Simulation summary

[PBEsol+DMFT] CrRh3 [Pm-3m], +3.6% uniaxial strain along [111], other dimensions held: calculated electronic band gap = 0.00 eV
[MACE-MPA-0 (machine-learned potential)] Cu5Co7 [P3m1]: second-order elastic constant C44 = 51.51 GPa, isotropic Poisson ratio (VRH) = 0.322, polycrystalline longitudinal elastic wave velocity v_l = 5.300 km s⁻¹, polycrystalline transverse sound velocity = 2.715 km s⁻¹, Debye characteristic temperature from elastic data = 403.1 K
[rev-vdW-DF2] trigonal SnAs₄Se₇ [P3̄m1, trigonal]: ΔE_f = -0.17 eV per atom
[GW (G0W0@r2SCAN)] rock salt thallium chloride [Fm3̄m, cubic], -1% biaxial strain in the (110) plane: calculated electronic band gap = 3.64 eV [observed: unstrained TlCl (cubic, Pm-3m): band gap = 3.2 eV]
[DFT-r2SCAN] tetragonal Co₅Rh₄ [I4/mmm, tetragonal]: net magnetization = 1.48 μ_B/atom
[DFT-PBEsol] orthorhombic SnAg₂S₂Te [Cmc2₁, orthorhombic]: volume per atom = 26.2 Å³ per atom
[optB88-vdW] orthorhombic InTlF₂ [Amm2, orthorhombic]: CBM effective mass = 0.46 m0
[PET-MAD-S 1.6 (machine-learned potential)] Sn4Ge2Se3Te3 [P2/m], +0.5% biaxial strain in the (001) plane: strain energy per atom = 0.309 meV/atom, mean in-plane normal stress in the tension-positive convention = 0.342 GPa
[AM05] cubic AlRhPtRu [F4̄3m, cubic]: average v_F = 2.077 10⁵ m/s
[DFT-r2SCAN] hexagonal VSe (vanadium monoselenide) [P6₃/mmc, hexagonal], +0.8% uniaxial strain along [1-100] (remark: not the ground state): strain averaged over the two transverse directions = -0.232 %
[TASK] tetragonal AuCuCs₂Cl₂Br₄ [I4/mmm, tetragonal]: CBM effective mass = 0.41 m0
[DFT-r2SCAN] monoclinic Al₂GaIn₃Sb₅P [Cm, monoclinic], on the lattice of In3GaAl2As5P: mean nearest-neighbour distance = 2.457 Å, mean bond length between the Sb site and its 4 nearest neighbours = 2.573 Å
[PET-MAD-S 1.6 (machine-learned potential)] TaRu4Al3 [Cmmm]: ΔE_f = -0.76 eV per atom
[DFT-HSE06] MgZrTe2 [P63/mmc] (remark: doubtful): CBM effective mass = 0.14 m0
[WC] kotulskite (palladium monotelluride) [P6₃/mmc, hexagonal]: calculated electronic band gap = 0.00 eV [observed: band gap = 0 eV (NiAs type, a metal, no gap)]
[DFT-r2SCAN] In2Al5Sb6As [R3m], -1.5% biaxial strain in the (0001) plane: volume per atom = 29.5 Å³ per atom